r2SCAN gives monoclinic La2NiAu (#11) an atomic volume of 25.5 Å^3/atom.
r²SCAN+rVV10 predicts that monoclinic MgBe2Se3 (#9) has an atomic volume of 19.7 Å^3/atom.
HSE06 predicts that Ga3Al2SbAs4 (C2) has a calculated bandgap of 1.72 eV.
TASK gives ZnGeAs2 (Pm) a calculated smallest vertical gap minus fundamental gap at the TASK level of 0.00 eV.
r²SCAN+U gives Cs2CrF6 (Fm-3m) a ρ of 3.99 g/cm3.
r²SCAN+rVV10 gives CsHSe (R3m) an atomic volume of 32.0 Å^3/atom.
r²SCAN+rVV10 predicts that Cd3GaSb3 (P212121) has a ρ of 6.19 g/cm3, a decomposition energy (negative if stable) of 54 meV atom⁻¹ and a cohesive energy of 2.25 eV atom⁻¹.
r2SCAN gives hexagonal Sr3SnTeS7 (#173) a high-frequency dielectric constant ε∞ (r2SCAN) of 4.90.
r²SCAN+U predicts that triclinic BaYFe4O8 (#1) has a ρ of 4.91 g/cm3 and a decomposition energy (negative if stable) of 34 meV atom⁻¹.
r²SCAN+rVV10 gives monoclinic Rb2CrI4 (#14) a ρ of 4.14 g/cm3, a decomposition energy (negative if stable) of 30 meV atom⁻¹ and a cohesive energy of 2.80 eV atom⁻¹.
DD-r²SCANH with spin-orbit coupling gives scheelite-type silver pertechnetate a calculated bandgap of 3.15 eV.
r2SCAN predicts that YbUO2N (Pnma) has a ρ of 10.53 g/cm3, a decomposition energy (negative if stable) of 87 meV atom⁻¹, a cohesive energy of 6.45 eV atom⁻¹ and a DOS at EF of 0.50 per eV per atom.